Computed values

Crystal  Space group  Method  Computed energy band gap [eV]
perovskite KZnF3  Pm-3m  GW (G0W0@LDA)  7.77